{"compound": "complex of added sulfur and a trivalent carbon center (back-bonded to three Si) near the interface in SiO2-covered polar-face 4H-SiC", "system": "0.9 Å deep in 4H-SiC, interface 2, C-face (000-1) 4H-SiC/SiO2", "method": "r2SCAN", "remark": "one site in one model; a lower structure may be missing; its depth differs with its charge; the same calculation in HSE06 missed its lab check", "+1/0 CTL referenced to the 4H-SiC VBM [eV]": 0.29, "0/-1 CTL referenced to the 4H-SiC VBM [eV]": 1.74}